Simulation summary

Compound  Symmetry  Functional  Speed of sound (longitudinal, polycrystalline) [km/s]  Shear sound speed (polycrystalline) [km/s]  θ_D^el [K]
CoPdNi4  Cmmm  PBEsol  6.059  3.255  483.9
cubic GaZnYMg  F-43m, cubic  PET-MAD-S 1.6 (machine-learned potential)  4.341  2.289  280.9
PdGa  P213  PET-OMAD-S (machine-learned potential)  4.562  2.237  306.7
monoclinic CdZn3S2Se2  Cm, monoclinic  PBEsol  4.493  2.269  269.9